Calculated properties

| Crystal | Case | Theory | Remark | Electron energy at the ionization cross section maximum [eV] |
|---|---|---|---|---|
| gaseous InMe2(iPr) | name: isopropyldimethylindium | binary-encounter-Bethe (BEB) theory on G0W0 levels//ωB97X-D3(BJ) | not checked against measurements | 72 |
| gaseous SnF4(thf) | name: tetrafluoro(tetrahydrofuran)tin | binary-encounter-Bethe (BEB) theory on G0W0 levels//ωB97X-D3(BJ) | not checked against measurements | 94 |